First-principles data

formula & case & method & remark & result \\
\hline
scission of the Si-N bond of Si(OH)3-NHSi(OH)3 (a Si3N4 model cluster) by H2PO4⁻ in aqueous solution & 3 further explicit waters, etchant at 1 mol/L, associative path & PBE0-D3(BJ)/SMD//B3LYP-D4 & this method missed its lab check; the change with temperature is unreliable; ωB97M-V's Si-N barriers are far below those from measured etch rates & log10 of the Eyring rate per bond in s⁻¹ (80 °C, 1 mol/L of etchant) 3.6; log10 of the Eyring rate per bond in s⁻¹ (160 °C, 1 mol/L of etchant) 4.0 \\
Si–O bond cleavage in SiH$_{3}$-OH by F⁻ in aqueous solution & 1 M etchant, 3 more waters treated explicitly, associative channel & r2SCAN-D4/SMD//B3LYP-D4 & this method missed its lab check; rough, as its top isn't a saddle & log10 of the Eyring rate per bond in s⁻¹ (25 °C, 1 mol/L of etchant) -0.7 \\
attack of HF$_{2}$⁻ on Si(OH)$_{3}$-OGa(OH)$_{2}$(H$_{2}$O) (a cluster representing gallium silicate) that breaks the Si–O bond in water & 1 M etchant, 3 more waters treated explicitly, associative channel & ωB97M-V/C-PCM//B3LYP-D4 & this method missed its lab check; the change with temperature is unreliable; the metal has fewer neighbors than in many solids, so may react far more easily than its film; the metal may hold too few waters; forms with a further bridge, which can be much lower, were left out & log10 of the Eyring rate per bond in s⁻¹ (80 °C, 1 mol/L of etchant) 6.7 \\
oxidation of the Si-Si bond in the silicon cluster model SiH(OH)$_{2}$-SiH$_{3}$ by H$_{2}$SO$_{5}$ in aqueous solution & microsolvated by 3 additional waters, 1 M etchant with its components preassociated, oxidation in a single step & r2SCAN-D4/SMD//B3LYP-D4 & this method missed its lab check; the change with temperature is unreliable & log10 of the Eyring rate per bond in s⁻¹ (80 °C, 1 mol/L of preassociated etchant) 2.3; log10 of the Eyring rate per bond in s⁻¹ (130 °C, 1 mol/L of preassociated etchant) 2.4 \\
aqueous cleavage of the Si-Si bond of SiH(OSiH3)(SiH3)-SiH3 (a cluster model of silicon's native oxide) by acid hydrolysis with H3O⁺ & adduct-free direct pathway, 1 M etchant, 3 added explicit waters & PBE0-D3(BJ)/SMD//B3LYP-D4 & this method missed its lab check; the change with temperature is unreliable; probably too high, as the hydronium must stay beside the bond & log10 of the Eyring rate per bond in s⁻¹ (80 °C, 1 mol/L of etchant) -12.7; log10 of the Eyring rate per bond in s⁻¹ (160 °C, 1 mol/L of etchant) -9.9 \\
wet-etch step in which aqueous HF$_{2}$⁻ breaks the Ge-O bond of the SiGe oxide model Ge(OH)$_{3}$-OSiH$_{3}$ & 1 M etchant, 4 more waters treated explicitly, associative channel & ωB97M-V/C-PCM//B3LYP-D4 & this method missed its lab check; the change with temperature is unreliable & log10 of the Eyring rate per bond in s⁻¹ (80 °C, 1 mol/L of etchant) 6.7 \\
the aqueous cleavage of the B-O bond of BF2-OSi(OH)3 (a cluster model of borosilicate glass) by F⁻ & 3 further explicit waters, etchant at 1 mol/L, associative path & r2SCAN-D4/SMD//B3LYP-D4 & this method missed its lab check; the change with temperature is unreliable; the vibrations don't confirm a saddle & log10 of the Eyring rate per bond in s⁻¹ (80 °C, 1 mol/L of etchant) -0.5 \\
the aqueous cleavage of the Si-N bond of SiF3-NHSiH3 (a cluster model of silicon nitride) by water & 2 further explicit waters, in pure water, associative path & DLPNO-CCSD(T)/CBS//B3LYP-D4 plus ωB97M-V/SMD solvation & this method missed its lab check; the change with temperature is unreliable; ωB97M-V's Si-N barriers are far below those from measured etch rates & log10 of the Eyring rate per bond in s⁻¹ (80 °C, in pure water) 3.6; log10 of the Eyring rate per bond in s⁻¹ (160 °C, in pure water) 3.8 \\
SiH(SiH$_{3}$)$_{2}$-SiH$_{3}$ + HO$_{2}$⁻ reaction in water (Si–Si bond oxidation, silicon cluster model) & 1 M etchant, +2 explicit H2O, multi-step oxidation & LC-ωPBE-D3(BJ)/SMD//B3LYP-D4 & this method missed its lab check; the change with temperature is unreliable & log10 of the Eyring rate per bond in s⁻¹ (80 °C, 1 mol/L of etchant) -1.1 \\
oxidation of the Ge-H bond of Ge(GeH$_{3}$)$_{3}$-H (Ge cluster model) by H$_{2}$O$_{2}$(aq) with NH$_{3}$(aq) & microsolvated by 3 additional waters, 1 M etchant with its components preassociated, oxidation in a single step & r2SCAN-D4/SMD//B3LYP-D4 & this method missed its lab check; the change with temperature is unreliable; ωB97M-V's barriers for Ge and SiGe are far above those from measured etch rates & log10 of the Eyring rate per bond in s⁻¹ (80 °C, 1 mol/L of preassociated etchant) -1.5 \\
AlN etching by aqueous HF$_{2}$⁻ plus NH$_{4}$⁺ (cluster Al(OH)$_{2}$(H$_{2}$O)-NHAl(OH)$_{2}$(H$_{2}$O), Al-N bond broken) & 3 more waters included explicitly, 1 mol dm⁻³ etchant with its components already associated, metal first takes up the new ligand & r2SCAN-D4/SMD//B3LYP-D4 & this method missed its lab check; the metal has fewer neighbors than in many solids, so may react far more easily than its film; the metal may hold too few waters; ωB97M-V's barriers on metals are below measured ones; forms with a further bridge, which can be much lower, were left out & log10 of the Eyring rate per bond in s⁻¹ (25 °C, 1 mol/L of preassociated etchant) 5.3 \\
aqueous-phase rupture of the Hf–N linkage in Hf(OH)$_{3}$-NHHf(OH)$_{3}$, a molecular model of surface-oxidised hafnium nitride, by HF together with H$_{3}$O⁺ & 3 more waters included explicitly, 1 mol dm⁻³ etchant with its components already associated, metal first takes up the new ligand & r2SCAN-D4/SMD//B3LYP-D4 & this method missed its lab check; the metal has fewer neighbors than in many solids, so may react far more easily than its film; the metal may hold too few waters; ωB97M-V's barriers on metals are below measured ones; forms with a further bridge, which can be much lower, were left out & log10 of the Eyring rate per bond in s⁻¹ (25 °C, 1 mol/L of preassociated etchant) 2.9 \\
aqueous reaction in which H$_{2}$O$_{2}$ combined with NH$_{3}$ oxidizes the silicon–silicon bond of SiHF$_{2}$-SiH$_{3}$ (a molecular model of silicon) & 3 additional explicit water molecules, 1 M preassociated etchant, stepwise oxidation & LC-ωPBE-D3(BJ)/SMD//B3LYP-D4 & this method missed its lab check; the change with temperature is unreliable & log10 of the Eyring rate per bond in s⁻¹ (80 °C, 1 mol/L of preassociated etchant) 5.7 \\
the aqueous cleavage of the Si-N bond of SiF2-NH in the ring SiF2NH(SiH2NH) (a cluster model of silicon nitride) by acid hydrolysis with H3O⁺ & 3 further explicit waters, etchant at 1 mol/L, direct path with no adduct & PBE0-D3(BJ)/SMD//B3LYP-D4 & this method missed its lab check; the change with temperature is unreliable; rough, as its top isn't a saddle; ωB97M-V's Si-N barriers are far below those from measured etch rates & log10 of the Eyring rate per bond in s⁻¹ (80 °C, 1 mol/L of etchant) 5.5; log10 of the Eyring rate per bond in s⁻¹ (160 °C, 1 mol/L of etchant) 5.4 \\
cleavage by aqueous HCl of the Zr–N bond in a ZrF$_{3}$-NH$_{2}$ cluster modeling the oxidized surface of zirconium nitride & 3 more waters included explicitly, 1 mol dm⁻³ etchant with its components already associated, metal first takes up the new ligand & r2SCAN-D4/SMD//B3LYP-D4 & this method missed its lab check; the change with temperature is unreliable; the metal has fewer neighbors than in many solids, so may react far more easily than its film; the metal may hold too few waters; ωB97M-V's barriers on metals are below measured ones & log10 of the Eyring rate per bond in s⁻¹ (80 °C, 1 mol/L of preassociated etchant) 6.0 \\
aqueous-phase F⁻ attack that cleaves the Si–N bond of the SiN_x model cluster Si(OH)$_{3}$-NHSi(NH$_{2}$)$_{3}$ & 1 M etchant, 3 more waters treated explicitly, associative channel & PBE0-D3(BJ)/SMD//B3LYP-D4 & this method missed its lab check; the change with temperature is unreliable; ωB97M-V's Si-N barriers are far below those from measured etch rates & log10 of the Eyring rate per bond in s⁻¹ (80 °C, 1 mol/L of etchant) 0.7 \\
reaction of SiH$_{3}$-SiH$_{3}$ with H2O in water breaking the Si-Si bond (Si cluster model) & in neat water with 4 additional explicit waters, associative route & DLPNO-CCSD(T)/CBS//B3LYP-D4 plus ωB97M-V/SMD solvation & this method missed its lab check; the change with temperature is unreliable & log10 of the Eyring rate per bond in s⁻¹ (80 °C, in pure water) -9.6; log10 of the Eyring rate per bond in s⁻¹ (160 °C, in pure water) -6.9 \\
neutral hydrolysis in water of the Hf–O bond in the Hf silicate cluster model Hf(OSiH$_{3}$)$_{2}$(OH)–OSiH$_{3}$ & hydrolyzed in pure water, 3 more waters included explicitly & LC-ωPBE-D3(BJ)/SMD//B3LYP-D4 & this method missed its lab check; the change with temperature is unreliable; the metal has fewer neighbors than in many solids, so may react far more easily than its film; the metal may hold too few waters; ωB97M-V's barriers on metals are below measured ones; forms with a further bridge, which can be much lower, were left out & log10 of the Eyring rate per bond in s⁻¹ (80 °C, in pure water) 4.4; log10 of the Eyring rate per bond in s⁻¹ (160 °C, in pure water) 5.8 \\
HF$_{2}$⁻ + NH$_{4}$⁺ cleavage of SiH$_{3}$-H at its Si-H bond in water & 1 M pre-complexed etchant, +3 explicit H2O, associative route & r2SCAN-D4/SMD//B3LYP-D4 & this method missed its lab check; the change with temperature is unreliable & log10 of the Eyring rate per bond in s⁻¹ (80 °C, 1 mol/L of preassociated etchant) 1.8 \\
wet-etch step in which aqueous NH$_{2}$O⁻ breaks the Ge-Si bond of the SiGe cluster model GeH(SiH$_{3}$)(OH)-SiH$_{3}$ & adduct-free direct pathway, 1 M etchant, 3 added explicit waters & r2SCAN-D4/SMD//B3LYP-D4 & this method missed its lab check; the change with temperature is unreliable; ωB97M-V's barriers for Ge and SiGe are far above those from measured etch rates & log10 of the Eyring rate per bond in s⁻¹ (80 °C, 1 mol/L of etchant) -1.8 \\
hydrolytic cleavage of the germanium–silicon bond of the SiGe model compound GeH$_{2}$(OH)-SiH$_{3}$ facilitated by aqueous H$_{3}$PO$_{4}$ & adduct-free direct pathway, 1 M etchant, 3 added explicit waters & r2SCAN-D4/SMD//B3LYP-D4 & this method missed its lab check; the change with temperature is unreliable; ωB97M-V's barriers for Ge and SiGe are far above those from measured etch rates & log10 of the Eyring rate per bond in s⁻¹ (80 °C, 1 mol/L of etchant) -12.4; log10 of the Eyring rate per bond in s⁻¹ (160 °C, 1 mol/L of etchant) -9.5 \\
aqueous etch step in which acid hydrolysis with H$_{3}$O⁺ breaks the Si-N bond of SiF$_{2}$-NH in silicon nitride modeled as the ring cluster SiF$_{2}$NH(SiH$_{2}$NH)$_{3}$ & 1 M etchant, 3 more waters treated explicitly, associative channel & ωB97M-V/C-PCM//B3LYP-D4 & this method missed its lab check; the change with temperature is unreliable; ωB97M-V's Si-N barriers are far below those from measured etch rates & log10 of the Eyring rate per bond in s⁻¹ (80 °C, 1 mol/L of etchant) 4.3; log10 of the Eyring rate per bond in s⁻¹ (160 °C, 1 mol/L of etchant) 4.3 \\
aqueous-phase scission of the zinc–sulfur bond in Zn(OH)(H$_{2}$O)$_{2}$-SH (a molecular model for ZnS) by HCl & 3 more waters included explicitly, 1 mol dm⁻³ etchant with its components already associated, metal first takes up the new ligand & PBE0-D3(BJ)/SMD//B3LYP-D4 & this method missed its lab check; the change with temperature is unreliable; the metal has fewer neighbors than in many solids, so may react far more easily than its film; the metal may hold too few waters; ωB97M-V's barriers on metals are below measured ones & log10 of the Eyring rate per bond in s⁻¹ (80 °C, 1 mol/L of preassociated etchant) 3.2 \\
the aqueous cleavage of the Si-O bond of Si(OH)3-OC(O)CH3 (a cluster model of deposited SiO2) by F⁻ & 3 further explicit waters, etchant at 1 mol/L, associative path & PBE0-D3(BJ)/SMD//B3LYP-D4 & this method missed its lab check; the change with temperature is unreliable & log10 of the Eyring rate per bond in s⁻¹ (80 °C, 1 mol/L of etchant) 6.4 \\